AgCuSiTe4Zn (space group I-4) / strained cells' levels (r2SCAN, without spin-orbit coupling) / hole deformation potential: 2.5 eV
Fe5Si3 (space group P63/mcm) / r2SCAN+DMFT at 600 K with a fixed double counting, paramagnetic, with an assumed rate for phonons / DMFT-calculated specific electrical resistance at 600 K: 189 uOhm cm
AuCu3-type Sn3U / r2SCAN / bulk elastic modulus: 65 GPa
GdCuAl3 (space group I4mm), (100) surface / r2SCAN / workfunction: 4.16 eV
BCDy2 (space group C2/m) / r2SCAN / bulk elastic modulus: 64 GPa
BeCuGaSe3 (space group I-42d), temperature: 600, bands: hse06, carriers: electrons, doping: 19 / r2SCAN's bands fitted to HSE06's (with spin-orbit coupling) / band-gap energy of the bands employed, from HSE06 with spin-orbit coupling (SOC): 2.12 eV
Co2FeSc (space group R-3m) / r2SCAN, with independent particles / extinction coefficient κ of the film at a wavelength of 248 nm: 2.35 / 248 nm refractive index (RI) of the film: 1.53
InSbSe (space group Pm) / Meep, on r2SCAN+rVV10 with the gap of HSE06 / WGP ER (λ = 193 nm): 19.2 dB / wire-grid transmission for the passed polarisation at 193 nm: 30 %
CuInSe2 (space group I-42d), temperature: 300 / Boltzmann equation in PET-MAD, on a structure that the potential relaxed and DFT didn't / mean phonon thermal conductivity κ_ph at 300 K from the Peierls-Boltzmann equation with a learned interatomic potential: 6.08 W/mK / lattice thermal conductivity along the most conductive direction at 300 K from the Boltzmann transport equation with a machine-learned potential: 6.10 W/mK / smallest eigenvalue of κ_lat (ML potential, phonon BTE, T = 300 K): 6.05 W/mK / ratio of κ_L along the most conductive direction to that along the least conductive at 300 K (Boltzmann transport, ML interatomic potential): 1.01 / Tr(κ_L)/3 of the isotope-pure crystal at 300 K from the phonon Boltzmann equation with an ML interatomic potential: 6.11 W/mK / average fractional linewidth Γ/ω at T = 300 K from the phonon BTE with an ML potential: 4.54 % [measured: thermal conductivity = 3.7 W/(m K) (298 K)]
CN2Zr3(10-13) surface (space group P-3m1) / r2SCAN / surface formation energy: 1.95 J m⁻²
PtTe2 (space group P-3m1) / r2SCAN / density ρ: 9.57 g/cm³ / energy above the lowest-energy combination of other phases: -79 meV atom⁻¹ / cohesive energy E_c: 3.84 eV/atom / DOS(E_F): 0.38 per eV per atom [measured: density = 10.16 g/cm³ (moncheite)]
ordered SrSe0.75S0.25 (space group R-3m) / r2SCAN / bulk elastic modulus: 47 GPa